First-principles data

Formula & Space group & Method & Result \\
\hline
Ru2CrAl & P4/mmm & r²SCAN & avg. Bader charge (Ru) -1.46 e; avg. Bader charge (Cr) 0.89 e; avg. Bader charge (Al) 2.04 e \\
Tl$_{2}$Ce$_{2}$PaS$_{6}$ & C2/m & r2SCAN+rVV10 & avg. Bader charge (Tl) 0.62 e; avg. Bader charge (Ce) 1.87 e; avg. Bader charge (Pa) 2.23 e; avg. Bader charge (S) -1.20 e \\
Y$_{2}$CuGa & P4/mmm & r²SCAN & avg. Bader charge (Y) 1.51 e; avg. Bader charge (Cu) -1.48 e; avg. Bader charge (Ga) -1.54 e \\
Nb2RhPt9 & P4/mmm & r²SCAN & avg. Bader charge (Nb) 1.72 e; avg. Bader charge (Rh) 0.16 e; avg. Bader charge (Pt) -0.40 e \\
C$_{18}$H$_{16}$O$_{3}$ & P2$_{1}$ & r2SCAN+rVV10 & avg. Bader charge (C) 0.11 e; avg. Bader charge (H) 0.10 e; avg. Bader charge (O) -1.20 e \\
HoCr2Al20 & Fd-3m & r²SCAN & avg. Bader charge (Ho) 1.35 e; avg. Bader charge (Cr) -1.62 e; avg. Bader charge (Al) 0.09 e \\
Zr$_{6}$Ru$_{7}$Ga$_{16}$ & Fm$\bar{3}$m & r²SCAN & avg. Bader charge (Zr) 1.46 e; avg. Bader charge (Ru) -1.09 e; avg. Bader charge (Ga) -0.07 e \\
Pd$_{12}$Bi$_{3}$Sb & P4/mmm & r²SCAN & avg. Bader charge (Pd) -0.21 e; avg. Bader charge (Bi) 0.63 e; avg. Bader charge (Sb) 0.62 e \\
Ba$_{6}$Ir$_{2}$Au & P$\bar{3}$1m & r²SCAN & avg. Bader charge (Ba) 0.92 e; avg. Bader charge (Ir) -1.98 e; avg. Bader charge (Au) -1.46 e \\
Y7Pd3 & P63mc & r²SCAN & avg. Bader charge (Y) 1.10 e; avg. Bader charge (Pd) -2.57 e \\
Li$_{4}$CaBi$_{2}$ & R$\bar{3}$m & r²SCAN & avg. Bader charge (Li) 0.86 e; avg. Bader charge (Ca) 1.41 e; avg. Bader charge (Bi) -2.42 e \\
Li5MnN4 & Pmmn & r²SCAN & avg. Bader charge (Li) 0.87 e; avg. Bader charge (Mn) 1.61 e; avg. Bader charge (N) -1.49 e \\